crystal; symmetry; functional; result
SrCr2(SeO3)4; #10; r2SCAN+U shifted to the HSE06 gap; "refractive index at 589 nm (at 46° from a) 1.90; refractive index at 589 nm (at 44° from c) 1.92; refractive index at 589 nm (along b) 1.98"
ZnMo2O4; #1; r2SCAN+U shifted to the HSE06 gap; "refractive index at 589 nm (at 20° from c) 2.36; refractive index at 589 nm (at 53° from a) 2.37; refractive index at 589 nm (at 34° from b) 2.39"